DFT results

| Formula | Space group | System | Functional | Remark | Result |
|---|---|---|---|---|---|
| Ca5PdGa2 | Fmmm | Cd substituting for Ga, 1 in 8 | r2SCAN | doubtful: it includes the strain energy of another functional's geometry | energy of substitution 0.52 eV |
| Ba2TiS3Se | Immm, #71 | (010) facet, d_slab = 4.9 Å | r2SCAN | - | average distance from each atom to its closest neighbor 2.605 angstrom; slab thickness d between the centres of the outermost atoms 4.035 angstrom; shortest nearest-neighbor distance 2.411 angstrom |